La<sub>2</sub>RhSi<sub>3</sub> (0001) surface in #191, terminated by 2 La over RhSi<sub>3</sub> and, on the other side, terminated by RhSi<sub>3</sub> over 2 La; r2SCAN; mean specific surface energy 1.70 J/m²; mean direction-averaged surface stress (tensile positive) 1.2 N/m
Pr3AlN in Pm-3m, (100) surface, ending in Pr2N over PrAl and, on the other side, ending in PrAl over Pr2N; r2SCAN+rVV10; mean specific surface energy 1.14 J/m²; mean direction-averaged surface stress (tensile positive) 1.1 N/m
CaAu3Al7 in R-3c, (0001) surface, ending in Ca over 3 Al and, on the other side, ending in 3 Al over Au3Al; r2SCAN; mean specific surface energy 1.39 J/m²; mean direction-averaged surface stress (tensile positive) 0.3 N/m
BeSiAsP (1 1 0) surface in #9, terminated by a half layer of Be over As; r2SCAN; mean specific surface energy 1.35 J/m²; mean direction-averaged surface stress (tensile positive) 1.4 N/m